First-principles data

At the DFT-r2SCAN level, a neutral C vacancy (next to 3 Al and 3 Zr) in Al4HfZr2C6 (R-3m) (52-atom cell) shows a density of states within about 0.4 eV of the Fermi level of 0.149 states/eV per atom.
According to r²SCAN+SOC, Bi_Si in MgLaRhSi2 (I-4m2) (substitution level 1/10) has a density of states within about 0.4 eV of the Fermi level of 0.417 states/eV per atom.
At the DFT-r2SCAN level, a neutral Y vacancy (site 3 of 3) in SrY3Zn4 (P4/mmm) (32-atom cell) shows a density of states within about 0.4 eV of the Fermi level of 0.638 states/eV per atom.
At the r²SCAN+SOC level, YHfCu4 (P4/mmm) shows a density of states within about 0.4 eV of the Fermi level of 0.363 states/eV per atom.
According to DFT-PBEsol, La3Al4Ge2 (C2/m) has a density of states within about 0.4 eV of the Fermi level of 0.404 states/eV per atom.
According to optB88-vdW, Y8C4Bi (C2/m) has a density of states within about 0.4 eV of the Fermi level of 0.746 states/eV per atom.
At the HSE03 level, Te_Se (4-fold site) in Co4GaSe8 (I-4m2) (substitution level 1/16) shows a density of states within about 0.4 eV of the Fermi level of 0.316 states/eV per atom.
According to optB88-vdW, NiAs-type TiS has a density of states within about 0.4 eV of the Fermi level of 0.665 states/eV per atom.
According to OFR2, Ag_Au in La2AuGa7 (P-4m2) (substitution level 1/4) has a density of states within about 0.4 eV of the Fermi level of 0.305 states/eV per atom.
According to DFT-PBEsol, V_Ti^0 in Ti2CrCo (P4/mmm) (32-atom host supercell) has a density of states within about 0.4 eV of the Fermi level of 1.064 states/eV per atom, a spin polarisation near the Fermi level of 1.09 %, a net spin moment of the cell of 2.976 μB and a largest spin moment on one atom of 0.793 μB.
At the DFT-r2SCAN level, As_Si in Heusler MnCo2Si (substitution level 1/8) shows a density of states within about 0.4 eV of the Fermi level of 0.291 states/eV per atom, a spin polarisation near the Fermi level of 87.36 %, a net spin moment of the cell of 41 μB and a largest spin moment on one atom of 3.224 μB.
According to r²SCAN+SOC, Y4AuGaO (P21/m) has a density of states within about 0.4 eV of the Fermi level of 0.350 states/eV per atom.
According to DFT-PBEsol, Hf2O (P42/mnm) has a density of states within about 0.4 eV of the Fermi level of 0.465 states/eV per atom.
According to DFT-r2SCAN, V_Au^0 (5-fold site) in La2RhAu3Zn4 (P-4m2) (30-atom host supercell) has a density of states within about 0.4 eV of the Fermi level of 0.581 states/eV per atom.
At the WC level, Zr4GaB (P4/mcc) shows a density of states within about 0.4 eV of the Fermi level of 1.101 states/eV per atom.
According to HISS, Ti2Rh3Cu (P-3m1) has a density of states within about 0.4 eV of the Fermi level of 0.191 states/eV per atom.